rhombohedral ordered Na0.5Li0.5BiO3 [R32] by AM05 (remark: doubtful: the cell and its end members may not have kept one structure) => excess enthalpy over a mechanical mixture of R-3c LiBiO3 and R-3c NaBiO3 19.56 meV per atom